Calculations on S-doped Ag Σ5 (210)[001] symmetric tilt grain boundary (fcc) (lowest-energy site, one solute atom per 0.75 nm²) with r²SCAN yield a closest S-Ag separation at the solute atom of 2.58 Å, a Q_Bader(S solute) of -0.70 e and a Voronoi cell volume of the S solute of 17.7 Å3.